a free-standing (110) film of 8 cation layers cut from tetragonal (P42/nmc) Hf0.5Zr0.5O2 (indexed on a 3.6 × 3.6 × 5.2 Å cell, Hf and Zr in alternate planes, with 2 × (O replaced by 2 F) on each face per 26 Å² cell) was studied in one-shot HSE06 on r2SCAN+rVV10 orbitals and geometries (remark: not checked against measurements; it may have no barrier to the lower form; only metastable; the k-mesh can miss a band edge), where its electron affinity (from the bulk band edge, face with the higher vacuum level) equals 2.94 eV and its electron affinity (from the bulk band edge, face with the lower vacuum level) equals 2.87 eV.
a free-standing (001) slab of monoclinic (P21/c) HfO2 with 2 cation layers (2 H2O(ads) per side per cell, cell area 26 Å²) was studied in one-shot HSE06 on r2SCAN+rVV10 orbitals and geometries (remark: not checked against measurements; sensitive to the arrangement of H; the k-mesh can miss a band edge), where its electron affinity (from the bulk band edge, mean of both faces) equals 1.28 eV.
a free-standing (111) slab of monoclinic (P21/c) ZrO2 with 2 cation layers (4 H2O(ads) per side per cell, cell area 49 Å²) was studied in r2SCAN+rVV10 (remark: not checked against measurements; sensitive to the arrangement of H; the k-mesh can miss a band edge), where its electron affinity (from the bulk band edge, mean of both faces) equals 2.30 eV.
a freestanding anatase (I41/amd) TiO2 (101) slab with 4 cation layers (2×1 supercell, 1 H2O adsorbed on each surface per 39 Å² cell) was studied in one-shot HSE06 on r2SCAN+rVV10 orbitals and geometries (remark: not checked against measurements; sensitive to the arrangement of H; one-shot gaps come out too wide in this compound; the k-mesh can miss a band edge), where its electron affinity (mean of both faces) equals 3.62 eV and its computed band gap (counting any surface states) equals 4.2 eV.